Computed values

AlB$_{2}$N$_{3}$ (Cm) by optB86b-vdW (remark: doubtful) => hole conductivity effective mass (directional harmonic mean) 1.087 m0
ordered Ge$_{2}$Sn$_{0.5}$Si$_{0.5}$N$_{4}$ (R3m), (0001)-plane biaxial strain: +0.5% by PBEsol => hole conductivity effective mass (directional harmonic mean) 0.717 m0, energy relative to the unstrained structure 0.804 meV atom⁻¹, mean in-plane normal stress in the tension-positive convention 2.778 GPa
Na$_{2}$H$_{2}$OSe (Pm), under an applied pressure of 12 GPa by PBE => hole conductivity effective mass (directional harmonic mean) 0.693 m0
HgZn5Se6 (Pm), +2% biaxial strain in the (001) plane by mBJ => hole conductivity effective mass (directional harmonic mean) 0.454 m0